When Fe4Ir4Mn4Al3Ga (P-43m) is calculated with r²SCAN, the cell volume per atom is 13.5 Å^3/atom.